1. ordered In0.8Ga0.2As (1 0 0) surface [I-4, #82], d_slab = 9.5 Å: WC IP 4.50 eV
2. BaIn6Pt4 (0 0 1) surface [I-42m, #121], d_slab = 10.0 Å: r²SCAN (remark: doubtful) mean density of states in a window of roughly ±0.2 eV centred on E_F 0.639 states/eV per atom
3. L12 Ir3Ti [Pm-3m, #221], Pd substitutional on Ir, 1-in-24 replacement: r²SCAN-L mean density of states in a window of roughly ±0.4 eV centred on E_F 0.729 states/eV per atom
4. Al7Ti3 [P-1, #2], Ga substitutional on Al (site 3 of 4), 1-in-21 replacement: OFR2 (remark: doubtful: it includes the strain energy of another functional's geometry) substitution energy -0.01 eV
5. BiFe2O6Sc [R3, #146], Co substitutional on Fe (site 2 of 2), doped with 7.14% cobalt: r²SCAN mean density of states in a window of roughly ±0.4 eV centred on E_F 0.034 states/eV per atom, spin polarisation in the vicinity of the Fermi level -41.95 %, net μ_spin per cell 65 Bohr magnetons, highest spin moment of any atom 3.888 Bohr magnetons
6. N3Sr2V [C2/c, #15]: HSE calculated smallest direct gap 2.564 eV
7. BaIr8P4 (1 1 0) surface [I4/m, #87], d_slab = 14.6 Å: r²SCAN nearest-neighbor distance averaged over all atoms 2.350 Å, geometric slab thickness excluding atomic radii 12.85 Å, shortest interatomic distance 2.218 Å
8. Pb6Se5Te [Pmmm, #47], As substitutional on Se (site 2 of 3), 1-in-20 replacement: HSE calculated maximum gap around the Fermi energy 0.553 eV, calculated ε(lowest unoccupied) − ε(highest occupied) 0.000 eV
9. N2WZr [P-6m2, #187], Hf substitutional on Zr, 1-in-8 replacement: r²SCAN+rVV10 (remark: doubtful) mean density of states in a window of roughly ±0.4 eV centred on E_F 0.367 states/eV per atom
10. AsBaPRu2 [I4mm, #107]: r²SCAN+rVV10 mean density of states in a window of roughly ±0.4 eV centred on E_F 0.347 states/eV per atom
11. Si2SnY5 [I4/mcm, #140], neutral Si monovacancy, 32-atom supercell, referenced to the pure elements: r²SCAN defect formation energy 2.87 eV
12. I2Mg2Se [R-3m, #166]: MACE-MPA-0+D3(BJ) (machine-learned potential) bulk modulus B_0 29 GPa
13. Bi6O3GeS5 [Cm], close pair: LDA (remark: doubtful: it includes the strain energy of another functional's geometry) binding energy E_b of the defect pair (negative for attraction) -1.481 eV
14. CuGaZr [P-6m2, #187], Sc substitutional on Zr (site 1 of 2), 1-in-12 replacement: r²SCAN substitution energy -0.03 eV
15. InNi3Se2Sn [R-3m, #166]: rev-vdW-DF2 mean density of states in a window of roughly ±0.4 eV centred on E_F 0.575 states/eV per atom
16. magnesium cyanamide (11-20) surface [P6_3/mmc, #194], d_slab = 6.5 Å: r²SCAN+rVV10 electron affinity χ 1.81 eV